Relaxed structures from a DFT study of Ge on Si's site at the Frank partial of vacancy type in Si (Fd-3m)

They can include metastable forms and reference structures, such as a clean host or a free molecule. Learned potentials proposed many of the starting structures, and made any amorphous part.

The defect in the dipole's cell (GeSi615), relaxed in r2SCAN:
616
Lattice="21.269 -20.057 -2.2998 19.0102 20.057 1.6686 0 0 15.3992" pbc="T T T"
Si 31.864 -7.049 -0.557
Si 34.042 -6.047 -0.588
Si 34.053 -3.653 -0.613
Si 29.588 -3.143 -0.611
Si 36.286 -2.788 -0.623
Si 23.001 -13.381 -0.361
Si 23.031 -11.029 -0.366
Si 29.717 -10.592 -0.447
Si 25.259 -10.155 -0.395
Si 25.291 -7.796 -0.395
Si 20.736 -7.297 -0.357
Si 27.481 -6.791 -0.434
Si 20.728 -4.99 -0.352
Si 27.508 -4.414 -0.419
Si 22.928 -4.213 -0.361
Si 18.592 -1.136 -0.365
Si 18.447 -17.277 -0.337
Si 20.719 -16.522 -0.346
Si 20.746 -14.172 -0.341
Si 16.188 -13.323 -0.303
Si 16.201 -10.961 -0.295
Si 18.483 -10.341 -0.329
Si 18.497 -8.022 -0.337
Si 14.019 -6.883 -0.294
Si 14.035 -4.549 -0.329
Si 16.34 -4.17 -0.344
Si 22.751 -1.934 -0.289
Si 11.761 -9.718 -0.196
Si 11.73 -7.33 -0.164
Si 24.859 -1.112 -0.214
Si 7.361 -6.055 -0.085
Si 24.832 1.153 -0.116
Si 7.394 -3.636 -0.043
Si 9.663 -2.887 -0.048
Si 2.823 -0.381 0.042
Si 27.11 1.385 0.04
Si 7.314 0.44 0.13
Si 9.549 -0.348 0.241
Si 30.734 0.361 1.078
Si 32.97 -0.426 1.19
Si 30.735 -3.885 1.32
Si 32.916 -2.864 1.307
Si 13.177 -1.368 1.276
Si 39.708 -0.379 1.303
Si 37.461 0.396 1.279
Si 30.723 -6.316 1.369
Si 15.454 -1.138 1.434
Si 30.619 2.905 1.378
Si 32.889 3.654 1.364
Si 32.923 6.073 1.407
Si 26.373 -13.252 1.537
Si 26.4 -10.875 1.525
Si 28.58 -9.875 1.484
Si 28.617 -7.485 1.479
Si 24.125 -7.134 1.538
Si 26.311 -3.856 1.53
Si 15.429 1.128 1.531
Si 28.552 7.355 1.49
Si 28.522 9.741 1.52
Si 21.868 -17.286 1.576
Si 24.125 -16.487 1.569
Si 17.322 -14.124 1.613
Si 24.146 -14.123 1.561
Si 19.599 -13.422 1.588
Si 19.626 -11.083 1.59
Si 21.88 -10.313 1.564
Si 15.11 -10.097 1.638
Si 21.898 -7.981 1.563
Si 15.107 -7.753 1.625
Si 17.396 -7.243 1.591
Si 17.417 -4.945 1.581
Si 24.122 -4.807 1.554
Si 19.635 -4.226 1.576
Si 12.966 -3.656 1.594
Si 19.604 -1.92 1.569
Si 21.746 -1.148 1.632
Si 17.536 1.949 1.607
Si 26.264 6.902 1.615
Si 21.801 10.358 1.65
Si 24.083 10.978 1.616
Si 24.096 13.34 1.624
Si 12.836 -10.649 1.711
Si 26.066 -1.569 1.717
Si 21.694 1.152 1.683
Si 17.357 4.228 1.68
Si 23.94 4.187 1.665
Si 12.774 4.423 1.739
Si 26.242 4.568 1.654
Si 19.556 5.006 1.671
Si 19.548 7.313 1.676
Si 14.993 7.809 1.714
Si 21.786 8.039 1.656
Si 15.025 10.168 1.714
Si 17.253 11.043 1.686
Si 17.283 13.396 1.682
Si 19.539 14.187 1.662
Si 19.567 16.537 1.668
Si 21.84 17.292 1.66
Si 8.415 -6.999 1.824
Si 10.659 -6.372 1.786
Si 10.662 -3.952 1.835
Si 23.836 1.917 1.788
Si 12.803 6.801 1.753
Si 10.568 10.603 1.767
Si 3.98 -3.552 1.91
Si 6.25 -2.802 1.899
Si 3.999 2.802 1.944
Si 10.693 3.147 1.932
Si 6.233 3.663 1.935
Si 6.243 6.058 1.909
Si 8.421 7.06 1.877
Si 6.198 -0.388 2.029
Si 27.681 0.135 2.024
Si 3.962 0.408 1.979
Si 10.567 0.681 2.223
Si 29.717 -0.668 2.947
Si 12.605 -0.119 3.144
Si 34.085 0.404 3.141
Si 34.051 -3.65 3.235
Si 29.591 -3.135 3.237
Si 36.285 -2.788 3.227
Si 36.322 -0.393 3.191
Si 31.864 -7.049 3.293
Si 34.041 -6.045 3.261
Si 34.033 2.818 3.271
Si 36.304 3.568 3.261
Si 29.621 3.971 3.341
Si 31.868 7.019 3.348
Si 29.717 -10.592 3.402
Si 27.482 -6.789 3.416
Si 27.51 -4.41 3.43
Si 16.45 -1.901 3.38
Si 29.624 6.391 3.386
Si 18.443 -17.276 3.51
Si 20.717 -16.522 3.503
Si 20.745 -14.172 3.509
Si 23.001 -13.381 3.488
Si 16.187 -13.323 3.547
Si 23.031 -11.029 3.484
Si 18.482 -10.341 3.52
Si 25.259 -10.155 3.455
Si 18.497 -8.023 3.513
Si 25.291 -7.795 3.455
Si 20.736 -7.297 3.493
Si 20.727 -4.99 3.498
Si 14.035 -4.549 3.52
Si 16.34 -4.171 3.506
Si 22.927 -4.213 3.489
Si 18.592 -1.136 3.485
Si 18.54 1.164 3.536
Si 14.221 1.584 3.451
Si 25.176 7.771 3.545
Si 25.173 10.115 3.533
Si 27.446 10.67 3.462
Si 16.2 -10.961 3.555
Si 14.018 -6.883 3.556
Si 22.75 -1.934 3.561
Si 24.857 -1.112 3.636
Si 20.682 1.936 3.599
Si 27.317 3.673 3.577
Si 13.973 3.869 3.639
Si 20.648 4.242 3.593
Si 16.162 4.821 3.614
Si 22.864 4.962 3.589
Si 16.159 7.148 3.631
Si 22.887 7.26 3.578
Si 18.386 7.996 3.606
Si 18.405 10.328 3.606
Si 13.885 10.887 3.645
Si 20.658 11.099 3.58
Si 13.912 13.264 3.634
Si 20.685 13.438 3.582
Si 16.139 14.137 3.61
Si 22.962 14.141 3.558
Si 16.161 16.501 3.602
Si 18.418 17.301 3.596
Si 11.76 -9.718 3.654
Si 11.729 -7.33 3.686
Si 24.831 1.153 3.734
Si 11.668 7.496 3.691
Si 11.705 9.886 3.686
Si 7.36 -6.054 3.765
Si 7.394 -3.636 3.807
Si 9.663 -2.887 3.802
Si 9.562 6.326 3.8
Si 2.823 -0.381 3.892
Si 0.577 0.394 3.868
Si 27.108 1.384 3.892
Si 7.368 2.877 3.863
Si 9.549 3.895 3.851
Si 7.314 0.44 3.979
Si 9.549 -0.348 4.091
Si 30.734 0.362 4.929
Si 32.969 -0.425 5.04
Si 13.177 -1.368 5.126
Si 37.46 0.396 5.128
Si 30.723 -6.315 5.218
Si 30.735 -3.883 5.168
Si 32.916 -2.863 5.157
Si 39.707 -0.379 5.153
Si 30.62 2.904 5.22
Si 32.889 3.653 5.214
Si 28.58 -9.874 5.333
Si 28.617 -7.484 5.328
Si 15.454 -1.138 5.284
Si 32.923 6.072 5.256
Si 28.553 7.35 5.335
Si 21.867 -17.286 5.424
Si 24.125 -16.487 5.418
Si 24.146 -14.123 5.41
Si 19.599 -13.422 5.438
Si 26.373 -13.252 5.386
Si 19.626 -11.083 5.44
Si 26.4 -10.875 5.374
Si 21.88 -10.313 5.414
Si 21.898 -7.981 5.413
Si 17.396 -7.243 5.441
Si 24.125 -7.134 5.388
Si 17.417 -4.945 5.431
Si 24.122 -4.807 5.404
Si 19.634 -4.226 5.426
Si 26.311 -3.855 5.38
Si 12.966 -3.656 5.444
Si 19.604 -1.921 5.419
Si 15.429 1.127 5.381
Si 28.523 9.738 5.367
Si 17.322 -14.124 5.463
Si 15.11 -10.097 5.488
Si 15.107 -7.753 5.475
Si 21.745 -1.148 5.482
Si 21.694 1.152 5.533
Si 17.536 1.949 5.457
Si 17.356 4.228 5.529
Si 23.943 4.187 5.513
Si 26.248 4.567 5.499
Si 19.555 5.006 5.521
Si 26.265 6.901 5.464
Si 19.547 7.313 5.526
Si 21.786 8.04 5.506
Si 21.801 10.358 5.5
Si 17.253 11.043 5.535
Si 24.082 10.979 5.466
Si 24.096 13.341 5.474
Si 17.283 13.396 5.532
Si 19.539 14.187 5.512
Si 19.567 16.537 5.518
Si 21.841 17.292 5.51
Si 12.836 -10.65 5.561
Si 10.659 -6.372 5.636
Si 26.065 -1.569 5.567
Si 23.835 1.917 5.638
Si 12.774 4.423 5.589
Si 12.803 6.801 5.603
Si 14.993 7.808 5.564
Si 15.025 10.168 5.564
Si 10.568 10.603 5.617
Si 8.415 -6.999 5.673
Si 10.662 -3.952 5.685
Si 6.25 -2.802 5.749
Si 8.421 7.06 5.727
Si 3.98 -3.552 5.76
Si 3.962 0.409 5.829
Si 3.999 2.802 5.793
Si 10.693 3.147 5.782
Si 6.234 3.663 5.785
Si 6.244 6.058 5.759
Si 6.198 -0.389 5.879
Si 27.681 0.134 5.874
Si 10.567 0.681 6.073
Si 29.717 -0.669 6.796
Si 36.322 -0.393 7.041
Si 12.605 -0.119 6.994
Si 34.085 0.404 6.992
Si 31.864 -7.049 7.141
Si 34.041 -6.045 7.11
Si 34.051 -3.65 7.085
Si 29.591 -3.136 7.087
Si 36.286 -2.788 7.077
Si 34.033 2.819 7.122
Si 36.304 3.568 7.11
Si 16.45 -1.901 7.23
Si 29.621 3.971 7.182
Si 29.624 6.391 7.234
Si 31.868 7.018 7.197
Si 23.001 -13.381 7.338
Si 23.031 -11.029 7.334
Si 29.717 -10.592 7.252
Si 25.26 -10.155 7.305
Si 25.291 -7.795 7.305
Si 20.736 -7.297 7.342
Si 27.482 -6.789 7.265
Si 20.727 -4.99 7.348
Si 27.51 -4.411 7.28
Si 22.927 -4.213 7.339
Si 18.592 -1.136 7.334
Si 14.221 1.584 7.301
Si 27.446 10.67 7.309
Si 18.447 -17.276 7.358
Si 20.719 -16.522 7.351
Si 20.746 -14.171 7.358
Si 16.187 -13.323 7.396
Si 16.2 -10.961 7.405
Si 18.482 -10.341 7.37
Si 18.497 -8.023 7.363
Si 14.018 -6.883 7.406
Si 14.035 -4.549 7.37
Si 16.34 -4.171 7.356
Si 22.749 -1.934 7.411
Si 18.54 1.164 7.386
Si 20.682 1.936 7.449
Si 27.317 3.673 7.425
Si 20.648 4.242 7.442
Si 22.865 4.962 7.436
Si 22.887 7.26 7.427
Si 25.176 7.771 7.394
Si 25.173 10.115 7.382
Si 20.658 11.099 7.43
Si 20.685 13.438 7.432
Si 22.962 14.141 7.407
Si 18.418 17.301 7.445
Si 11.76 -9.718 7.503
Si 11.729 -7.33 7.535
Si 24.856 -1.112 7.486
Si 13.973 3.869 7.489
Si 16.162 4.821 7.465
Si 16.16 7.148 7.481
Si 11.668 7.496 7.54
Si 18.386 7.996 7.456
Si 11.705 9.886 7.535
Si 18.405 10.328 7.456
Si 13.885 10.888 7.495
Si 13.912 13.265 7.483
Si 16.139 14.138 7.459
Si 16.16 16.501 7.452
Si 7.361 -6.055 7.615
Si 24.831 1.153 7.584
Si 7.394 -3.636 7.656
Si 9.663 -2.887 7.652
Si 2.823 -0.381 7.742
Si 0.577 0.394 7.717
Si 27.109 1.384 7.741
Si 7.368 2.877 7.713
Si 9.549 3.895 7.701
Si 9.562 6.326 7.65
Si 7.314 0.44 7.829
Si 9.549 -0.348 7.94
Si 30.732 0.36 8.778
Si 32.969 -0.426 8.89
Si 30.736 -3.887 9.016
Si 32.916 -2.865 9.007
Si 13.177 -1.368 8.976
Si 39.708 -0.379 9.003
Si 37.461 0.396 8.978
Si 30.724 -6.318 9.067
Si 15.454 -1.138 9.134
Si 30.617 2.905 9.063
Si 32.888 3.653 9.065
Si 32.923 6.073 9.105
Si 26.373 -13.252 9.236
Si 26.4 -10.875 9.224
Si 28.58 -9.875 9.183
Si 28.617 -7.485 9.177
Si 24.125 -7.134 9.237
Si 26.311 -3.856 9.229
Si 15.429 1.128 9.23
Si 28.552 7.353 9.182
Si 28.522 9.74 9.215
Si 21.867 -17.286 9.275
Si 24.124 -16.487 9.268
Si 17.323 -14.124 9.312
Si 24.146 -14.123 9.26
Si 19.6 -13.421 9.288
Si 19.626 -11.082 9.29
Si 21.88 -10.313 9.263
Si 15.11 -10.097 9.338
Si 21.898 -7.981 9.262
Si 15.107 -7.752 9.325
Si 17.396 -7.242 9.291
Si 17.417 -4.945 9.281
Si 24.122 -4.807 9.253
Si 19.635 -4.226 9.276
Si 12.966 -3.657 9.293
Si 19.604 -1.92 9.269
Si 21.746 -1.148 9.332
Si 17.536 1.949 9.306
Si 26.243 4.568 9.345
Si 26.264 6.902 9.313
Si 21.802 10.358 9.35
Si 24.083 10.978 9.315
Si 24.097 13.34 9.324
Si 12.837 -10.649 9.41
Si 26.064 -1.569 9.416
Si 21.694 1.152 9.383
Si 17.357 4.228 9.379
Si 23.94 4.187 9.361
Si 12.774 4.423 9.438
Si 19.556 5.006 9.37
Si 19.548 7.313 9.376
Si 14.993 7.808 9.413
Si 21.786 8.039 9.356
Si 15.025 10.168 9.414
Si 17.253 11.043 9.385
Si 17.283 13.396 9.381
Si 19.539 14.187 9.361
Si 19.567 16.538 9.367
Si 21.841 17.292 9.36
Si 8.415 -7 9.523
Si 10.659 -6.372 9.486
Si 10.662 -3.952 9.535
Si 23.836 1.917 9.488
Si 12.803 6.801 9.453
Si 10.568 10.602 9.466
Si 3.98 -3.552 9.61
Si 6.25 -2.803 9.598
Si 3.999 2.802 9.643
Si 10.693 3.147 9.632
Si 6.233 3.663 9.634
Si 6.244 6.058 9.609
Si 8.421 7.06 9.576
Si 6.198 -0.389 9.728
Si 27.681 0.133 9.724
Si 3.962 0.408 9.679
Si 10.567 0.681 9.922
Si 29.714 -0.683 10.64
Si 12.605 -0.119 10.843
Si 34.086 0.403 10.841
Si 34.052 -3.653 10.934
Si 29.59 -3.145 10.934
Si 36.286 -2.788 10.926
Si 36.322 -0.394 10.891
Si 31.864 -7.049 10.992
Si 34.041 -6.048 10.959
Si 34.042 2.819 10.968
Si 36.31 3.569 10.958
Si 29.604 3.984 11.008
Si 31.869 7.019 11.047
Si 29.717 -10.592 11.102
Si 27.481 -6.791 11.115
Si 27.508 -4.414 11.129
Si 16.45 -1.901 11.08
Si 29.623 6.397 11.081
Si 18.445 -17.277 11.21
Si 20.718 -16.522 11.202
Si 20.746 -14.172 11.208
Si 23.001 -13.381 11.188
Si 16.191 -13.319 11.246
Si 23.031 -11.029 11.184
Si 18.484 -10.339 11.22
Si 25.259 -10.155 11.154
Si 18.498 -8.021 11.213
Si 25.291 -7.796 11.155
Si 20.737 -7.296 11.192
Si 20.728 -4.99 11.198
Si 14.035 -4.549 11.22
Si 16.34 -4.17 11.205
Si 22.928 -4.213 11.189
Si 18.592 -1.136 11.185
Si 18.54 1.164 11.235
Si 14.221 1.584 11.15
Si 25.176 7.771 11.244
Si 25.174 10.115 11.232
Si 27.447 10.668 11.16
Si 16.203 -10.958 11.254
Si 14.018 -6.883 11.255
Si 22.751 -1.934 11.261
Si 24.858 -1.112 11.337
Si 20.682 1.936 11.298
Si 27.309 3.675 11.27
Si 13.973 3.869 11.339
Si 20.65 4.242 11.292
Si 16.162 4.821 11.314
Si 22.867 4.962 11.287
Si 16.16 7.148 11.331
Si 22.887 7.26 11.278
Si 18.386 7.996 11.306
Si 18.405 10.328 11.305
Si 13.885 10.887 11.344
Si 20.658 11.099 11.28
Si 13.912 13.264 11.332
Si 20.685 13.438 11.282
Si 16.139 14.137 11.309
Si 22.962 14.141 11.257
Si 16.16 16.501 11.301
Si 18.418 17.301 11.295
Si 11.761 -9.718 11.353
Si 11.729 -7.33 11.385
Si 24.833 1.153 11.433
Si 11.668 7.496 11.39
Si 11.705 9.886 11.385
Si 7.361 -6.055 11.465
Si 7.394 -3.636 11.506
Si 9.663 -2.887 11.502
Si 9.562 6.326 11.5
Si 2.823 -0.381 11.592
Si 0.577 0.394 11.567
Si 27.111 1.385 11.591
Si 7.368 2.877 11.562
Si 9.549 3.895 11.55
Si 7.314 0.44 11.679
Si 9.549 -0.348 11.79
Si 30.734 0.315 12.626
Si 32.976 -0.436 12.74
Si 13.177 -1.368 12.826
Si 37.461 0.396 12.828
Si 30.723 -6.316 12.918
Si 30.735 -3.885 12.869
Si 32.919 -2.871 12.857
Si 39.707 -0.379 12.853
Ge 30.615 2.893 12.922
Si 32.922 3.663 12.913
Si 28.58 -9.875 13.033
Si 28.617 -7.485 13.028
Si 15.454 -1.138 12.984
Si 32.928 6.077 12.955
Si 28.553 7.35 13.035
Si 21.867 -17.286 13.125
Si 24.124 -16.487 13.118
Si 24.146 -14.123 13.11
Si 19.6 -13.421 13.138
Si 26.373 -13.252 13.086
Si 19.626 -11.082 13.14
Si 26.4 -10.875 13.074
Si 21.88 -10.313 13.113
Si 21.898 -7.98 13.112
Si 17.397 -7.242 13.141
Si 24.125 -7.134 13.087
Si 17.417 -4.945 13.131
Si 24.123 -4.806 13.103
Si 19.635 -4.226 13.126
Si 26.311 -3.856 13.079
Si 12.966 -3.656 13.143
Si 19.604 -1.92 13.119
Si 15.429 1.128 13.08
Si 28.523 9.738 13.067
Si 17.323 -14.124 13.163
Si 15.111 -10.096 13.187
Si 15.107 -7.752 13.175
Si 21.746 -1.148 13.182
Si 21.695 1.152 13.233
Si 17.536 1.95 13.156
Si 17.357 4.228 13.229
Si 23.944 4.187 13.212
Si 26.248 4.568 13.199
Si 19.557 5.006 13.22
Si 26.264 6.902 13.164
Si 19.548 7.313 13.226
Si 21.787 8.039 13.206
Si 21.802 10.358 13.199
Si 17.253 11.043 13.235
Si 24.083 10.978 13.165
Si 24.097 13.34 13.174
Si 17.283 13.396 13.231
Si 19.539 14.187 13.211
Si 19.567 16.537 13.217
Si 21.841 17.292 13.21
Si 12.837 -10.649 13.26
Si 10.659 -6.372 13.335
Si 26.069 -1.568 13.266
Si 23.837 1.917 13.337
Si 12.774 4.423 13.288
Si 12.803 6.801 13.303
Si 14.993 7.809 13.263
Si 15.025 10.168 13.264
Si 10.568 10.602 13.316
Si 8.415 -7 13.373
Si 10.662 -3.952 13.385
Si 6.25 -2.803 13.448
Si 8.421 7.06 13.426
Si 3.98 -3.552 13.459
Si 3.962 0.408 13.529
Si 3.999 2.802 13.493
Si 10.693 3.147 13.482
Si 6.233 3.663 13.484
Si 6.243 6.058 13.458
Si 6.198 -0.389 13.578
Si 27.685 0.135 13.572
Si 10.567 0.681 13.772
Si 29.715 -0.682 14.502
Si 36.323 -0.394 14.741
Si 12.605 -0.119 14.693
Si 34.086 0.403 14.691
Si 34.042 2.818 14.824
Si 36.31 3.568 14.813
Si 16.45 -1.901 14.929
Si 29.606 3.987 14.919
Si 29.622 6.399 14.941
Si 31.869 7.019 14.898
Si 14.221 1.584 15
Si 27.447 10.668 15.01
Si 18.54 1.164 15.085
Si 20.682 1.936 15.148
Si 27.308 3.676 15.131
Si 20.65 4.242 15.142
Si 22.867 4.962 15.137
Si 22.887 7.26 15.128
Si 25.176 7.771 15.095
Si 25.174 10.115 15.082
Si 20.658 11.099 15.129
Si 20.685 13.438 15.131
Si 22.962 14.141 15.107
Si 18.418 17.301 15.145
Si 13.973 3.869 15.188
Si 16.162 4.821 15.164
Si 16.16 7.148 15.18
Si 11.668 7.496 15.24
Si 18.386 7.996 15.156
Si 11.705 9.886 15.235
Si 18.405 10.328 15.155
Si 13.884 10.888 15.194
Si 13.912 13.264 15.183
Si 16.139 14.137 15.159
Si 16.16 16.501 15.152
Si 9.562 6.326 15.35
Si 0.577 0.394 15.417
Si 7.368 2.877 15.412
Si 9.549 3.895 15.4
